Simulation summary

Crystal; Symmetry; System; Theory; Remark; Seebeck coefficient at 600 K and a carrier concentration of 1e+18 cm⁻³ [μV/K]; Seebeck coefficient at 600 K and a carrier concentration of 1e+19 cm⁻³ [μV/K]; Seebeck coefficient at 600 K and a carrier concentration of 1e+20 cm⁻³ [μV/K]; Seebeck coefficient at 600 K and a carrier concentration of 1e+21 cm⁻³ [μV/K]
BaCa6V4O17; R-3m; p-type carriers; r²SCAN + spin-orbit coupling; The holes are so heavy that they may hop rather than move in bands, which the calculation assumes; 784; 585; 386; 181
Y7ScO12; C2/c; electrons as charge carriers; r²SCAN + spin-orbit coupling; -; -527; -331; -151; -34
MgGaAlTeSe3; P1; p-type carriers; HSE06 + spin-orbit coupling; -; 704; 506; 313; 137
Pb2TiO4; Pnma; electrons as charge carriers; HSE06 + spin-orbit coupling; -; -656; -458; -265; -101
La5GaSe8; I-4; electrons; r²SCAN + spin-orbit coupling; -; -571; -375; -199; -111
Bi3AsTe3; P2_1/m; electrons as charge carriers; HSE06 + spin-orbit coupling; -; -102; -106; -133; -72
Ba3Si4; P4_2/mnm; p-type carriers; r²SCAN + spin-orbit coupling; The undoped crystal's own electrons and holes change the coefficient by 10 μV/K or more up to 10¹⁹ per cm³ at 300 K, up to 10²⁰ at 600 K and up to 10²¹ at 900 K, and the second set's often at heavier doping and lower temperature too. Those values, of which some even have their sign reversed, hang on the gap, and on giving electrons and holes the same relaxation time. r2SCAN usually makes a gap too narrow. HSE06 gives these bands a gap of 0.33 eV; -92; -77; 85; 115
ordered Mg0.5Hg0.5O; R-3m; electrons as charge carriers; r²SCAN + spin-orbit coupling; -; -655; -457; -261; -94
Ba2HfSe4; I4/mmm; p-type carriers; r²SCAN + spin-orbit coupling; The undoped crystal's own electrons and holes change the coefficient by 10 μV/K or more up to 10¹⁸ per cm³ at 600 K and up to 10¹⁹ at 900 K, and the second set's often at heavier doping and lower temperature too. Those values, of which some even have their sign reversed, hang on the gap, and on giving electrons and holes the same relaxation time. r2SCAN usually makes a gap too narrow. HSE06 gives these bands a gap of 1.12 eV; 685; 505; 310; 137
Cr2ZrO8; P-3m1; holes; r²SCAN + spin-orbit coupling; -; 848; 649; 451; 254
Li2TaNbO6; R3; electrons; r²SCAN + spin-orbit coupling; -; -804; -606; -408; -215
ordered Zr0.75Ti0.25S2; R-3m; electrons as charge carriers; r²SCAN + spin-orbit coupling; The undoped crystal's own electrons and holes change the coefficient by 10 μV/K or more up to 10¹⁸ per cm³ at 600 K and up to 10¹⁹ at 900 K, and the second set's often at heavier doping and lower temperature too. Those values hang on the gap, and on giving electrons and holes the same relaxation time. r2SCAN usually makes a gap too narrow. HSE06 gives these bands a gap of 1.28 eV; -628; -445; -264; -118